DFT results

rev-vdW-DF2//r2SCAN+rVV10 predicts that an inhibitor layer of chlorotrimethylsilane (bound by SiMe3Cl + H* → SiC3H9* + HCl) on methylated amorphous SiO2 (a model of SiOCH), with 2.8 Si-CH3 and 1.4 OH per nm² (1.45 nm² cell) (remark: r2SCAN+rVV10 missed its lab check on layers' densities and losses; another form might fill its gaps; one patch of a glass that a learned potential made; the slab may have a lower form; this layer may not form) has a stepwise reaction energy per added molecule for a coverage increase from 0 to 0.7 molecules/nm² of -0.29 eV and a stepwise reaction energy per added molecule for a coverage increase from 0.7 to 1.4 molecules/nm² of 0.97 eV.